DFT results

* pristine (010) facet of Pnma NiSi (smallest lattice constant b), Cl atom (in Cl2Sn; bonded to Sn, and to 2 Ni of the surface) of reacted SnCl4 (split into Cl2Sn (on Ni and Si) and 2 × Cl (on Si)), at a coverage of 0.89/nm²: RPBE ΔSCF on r2SCAN+rVV10 geometries (remark: its lab check passed, but had no case like this; the thin slab distorts; the surface is metastable, as it has a lower form; other products may be lower) Cl 2p3/2 core-electron binding energy (CEBE) from E_F on a scale anchored to one measured line 198.27 eV
* amorphous Al2O3 surface with an F coverage of 7.2 nm⁻², reaction AlH2* + F* + SiH4(g) → AlH3* + SiH3F(g) at a top Al atom (originally bonded to 2 O and 2 F), 1.11 nm² surface cell: r2SCAN+rVV10 (remark: not checked against measurements; a state may be metastable; one patch of a glass that a learned potential made; the surface is metastable, as it has a lower form) reaction energy of ligand uptake 1.45 eV
* hydrogenated amorphous silicon carbonitride (SiCN:H) with 39% H (modelled as Si36N22C28H54), one Xe atom, at one cell's bottleneck, centred 1.57 Å from the nearest atom of the undisturbed glass, closest contact Xe to H 2.81 Å: transition-state theory on r2SCAN+rVV10 (remark: not checked against measurements; the glass is a bond-switching model; uncertain by an order of magnitude or more; a real film may be far more permeable) log10 P at 25 °C for that cell (dilute-gas permeability P in mol/(m·s·Pa)) -22.9, log10 P at 200 °C for that cell (dilute-gas permeability P in mol/(m·s·Pa)) -19.6, log10 P at 400 °C for that cell (dilute-gas permeability P in mol/(m·s·Pa)) -18.0
* H2(ads) + F(ads) → HF(ads) + H(ads) on Al-terminated Al3Ti(110): harmonic transition-state theory on RPBE//rev-vdW-DF2 (remark: the saddle has no imaginary mode on a rigid slab; DFT didn't follow the whole path) log10 of the forward rate constant in site⁻¹ s⁻¹ at 200 °C and unit coverages -4.8, log10 of the forward rate constant in site⁻¹ s⁻¹ at 300 °C and unit coverages -2.4, log10 of the forward rate constant in site⁻¹ s⁻¹ at 400 °C and unit coverages -0.7, 300 °C reverse rate constant per site at unit coverages, log10(k/s⁻¹) 9.3
* (110) superlattice composed of the perovskites SrTiO3 and CaTiO3, alternating 1 and 1 cation layers, stress-free, space group P42mc: PBEsol (remark: not checked against measurements) lowest optical phonon frequency ω(Γ) for the 40-atom cell with no LO-TO correction 93 cm^-1, frequency of the highest zone-center optical mode (40 atoms per cell, no LO/TO splitting) 805 cm^-1
* Rh (Fm-3m, #225), pair of substitutional aluminum atoms on the Rh sublattice, 108-site cell, d_pair = 2.82 Å, site-to-site distance 2.69 Å, 4 host neighbors in common: r2SCAN (remark: this method missed its lab check on indium's pairs in Cu and Ag) binding energy of the complex (positive if association is favoured) -0.177 eV
* TiI* dissociation to Ti* and I* on γ-TiAl(110) with Al termination: optB88-vdW//rev-vdW-DF2 (remark: the same calculation in rev-vdW-DF2 missed its lab check) forward activation barrier from the adsorbed reactant 0.86 eV
* SiH4 on an otherwise clean Ru(0001) surface, coverage 0.99 per nm², reacted: split into SiH (on Ru) and 3 × H (on Ru), 3 Si-H bonds opened: r2SCAN+rVV10 q_Bader(adsorbate), summed over its original atoms -0.06 e, adsorbate-induced work-function shift, Δφ -0.22 eV
* (111)-cut slab of cubic HfO2 (P-43m) with 5 cationic layers and vacuum on both sides, at +3% biaxial strain, bare, held to its symmetry: PBEsol on r2SCAN+rVV10 geometries (remark: not checked against measurements; keeps its phase only while its symmetry is held) γ_surf (mean of both faces, relative to the equally strained crystal) 1.4 J/m2, total energy minus that of the strain-free bulk P21/c structure 618.7 meV per cation, vacuum level (VL) offset of the +P face with respect to the −P face 0.06 eV
* gaseous Al(C5Me5), name: (pentamethylcyclopentadienyl)aluminium: binary-encounter-Bethe (BEB) theory on Hartree-Fock orbitals with an ωB97M-V threshold (remark: not checked against measurements) σ_ion (total, electron impact, 8 eV) 0.277 Å², σ_ion (total, electron impact, 10 eV) 1.89 Å², σ_ion (total, electron impact, 12 eV) 3.50 Å², σ_ion (total, electron impact, 15 eV) 5.83 Å², σ_ion (total, electron impact, 20 eV) 11.5 Å², σ_ion (total, electron impact, 30 eV) 19.6 Å²
* GaCl3 adsorbed on clean Si(100)-(2×2), primitive cell, buckled dimers, undissociated, 0.85 molecules/nm²: r2SCAN+rVV10 (remark: partly dissociated, with a bond stretched by over 18%; at best metastable, as a reacted form is lower in r2SCAN+rVV10) adsorption-induced vacuum level shift 0.23 eV
* α-cristobalite SiO2(101) surface with 4.9 single silanol groups per nm², O atom (in C2H5Cl2HfO2; bonded to C and Hf; accepting an H bond from O) of the adsorbed product of the step O-HfCl3* + glycol → O-HfCl2(OCH2CH2OH)* + HCl (earlier: HfCl4 binds at O-H and loses Cl as HCl), at a coverage of 0.61/nm²: r2SCAN ΔSCF on r2SCAN+rVV10 geometries (remark: not checked against measurements; the product may have lower forms) core-level O 1s binding-energy shift (relative to O bonded to H and C in gaseous glycol, the mean over its unlike such atoms) -1.43 eV, initial-state part of the O 1s shift (relative to O bonded to H and C in gaseous glycol, the mean over its unlike such atoms) 0.66 eV, final-state (screening) part of the O 1s shift (relative to O bonded to H and C in gaseous glycol, the mean over its unlike such atoms) -2.09 eV